First-principles data

1. Y6Co2Sn in Immm: DFT-r2SCAN Weiss temperature θ_W 316 K
2. Sc5TiAu6 in Immm: DFT-r2SCAN Weiss temperature θ_W 46 K
3. Zr2NiAl3 in R-3m: DFT-r2SCAN (remark: The state that began with all its spins parallel has moments of quite other sizes, and lies 10 meV per spin above this order in r2SCAN, which is far less than in the model. So its spins don't follow the model, and none of these values can be relied on) Weiss temperature θ_W 97 K
4. BaLa2ScO5 in Immm: DFT-r2SCAN Weiss temperature θ_W -232 K
5. Li3MnPtO6 in C2: DFT-r2SCAN Weiss temperature θ_W 3.8 K, fastest spin-wave speed 8.0 km s⁻¹
6. BaFeN2 in Cmce: DFT-r2SCAN (remark: The state that began with all its spins parallel has moments of quite other sizes, and lies 163 meV per spin above this order in r2SCAN, which is far more than in the model. So its spins don't follow the model, and none of these values can be relied on) Weiss temperature θ_W -222 K
7. CoRhSb2 in P-3m1: DFT-r2SCAN (remark: The state that began with all its spins parallel has lost its moments, and lies 6.3 meV per spin above this order in r2SCAN, which is far less than parallel spins do in the model. So its spins don't follow the model, and none of these values can be relied on) Weiss temperature θ_W -201 K
8. NiCoTe2 in P-4m2: DFT-r2SCAN (remark: With all its spins parallel, the crystal lies 38 meV per spin above this order in r2SCAN+rVV10, which is far less than in the model. So its spins don't follow the model, and none of these values can be relied on) Weiss temperature θ_W -89 K, fastest spin-wave speed 75 km s⁻¹, smallest spin wave velocity 39 km s⁻¹